DFT results

## free-standing α-Al₂O₃(011̄2) slab (corundum, R3̄c) with 14 cation layers, orientation given in the axes of a 4.8 × 4.8 × 13.0 Å cell, both faces clean
LDA on r2SCAN+rVV10 geometries results
remark: not checked against measurements
surface energy σ (mean of both faces): 2.03 J/m²
energy relative to the bulk α (corundum, R-3c) phase: 220.1 meV per cation
magnitude of the vacuum-level step across the film: 0.00 eV

## freestanding (110)-oriented HfO₂ thin film 8 cation layers thick, cut from the ferroelectric orthorhombic Pca2_1 phase, polar along c, both faces bare
r2SCAN on r2SCAN+rVV10 geometries results
remark: not checked against measurements
surface energy σ (mean of both faces): 1.82 J/m²
ΔE_tot w.r.t. the bulk P21/c phase: 580.5 meV per cation
parent bulk phase energy with the monoclinic (P21/c) bulk set to zero: 61.7 meV per cation
magnitude of the vacuum-level step across the film: 0.00 eV

## a free-standing (100) film of 5 cation layers cut from brookite (Pbca) TiO2, indexed on a 9.2 × 5.4 × 5.1 Å cell, bare
LDA on r2SCAN+rVV10 geometries results
remark: not checked against measurements
surface energy σ (mean of both faces): 1.23 J/m²
magnitude of the vacuum-level step across the film: 0.16 eV

## freestanding (101̄0)-oriented film of wurtzite ZnO (P63mc, 6 cation layers thick), 2×1 slab, coverage of 2 HCl per 34 Å² on each face
LDA on r2SCAN+rVV10 geometries results
remark: not checked against measurements
surface energy σ (mean of both faces, relative to the crystal and free HCl at 0 K): -0.77 J/m²
energy with respect to bulk wurtzite (P63mc) and gas-phase HCl at 0 K: -134.8 meV per cation
energy of adsorption on the initially bare film, per HCl (negative when energetically favoured): -1.998 eV

## m-Hf₀.₅Zr₀.₅O₂ (1̄11) slab in vacuum (P21/c, 6 cation layers), Hf/Zr/Hf/Zr plane sequence, bare faces
PBEsol on r2SCAN+rVV10 geometries results
remark: not checked against measurements
surface energy σ (mean of both faces): 1.13 J/m²
ΔE_tot w.r.t. the bulk P21/c phase: 257.5 meV per cation
magnitude of the vacuum-level step across the film: 0.01 eV

## m-ZrO₂ (001) slab in vacuum (P21/c, 6 cation layers), 1 H₂O adsorbed on each surface per 27 Å² cell
HSE06 on r2SCAN+rVV10 geometries results
remark: the same calculation in r2SCAN+rVV10 missed its lab check
surface energy σ (mean of both faces, relative to the crystal and free H2O at 0 K): 0.40 J/m²
energy of adsorption on the initially bare film, per H₂O (negative when energetically favoured): -1.798 eV

## HfSi [Pnma], (101) slab, outer planes as cut: Si/HfSi/Hf/Hf at depths of 0.0/0.4/1.5/1.9 Å, axes: 6.9 × 3.8 × 5.2 Å
rev-vdW-DF2 results
remark: not checked against measurements
surface energy σ: 2.39 J/m²

## a free-standing (11-20) film of 10 cation layers cut from wurtzite (P63mc) GaN, bare
PBEsol on r2SCAN+rVV10 geometries results
remark: not checked against measurements
surface energy σ (mean of both faces): 1.86 J/m²
energy referenced to the bulk hexagonal wurtzite (P63mc) crystal: 333.0 meV per cation
magnitude of the vacuum-level step across the film: 0.00 eV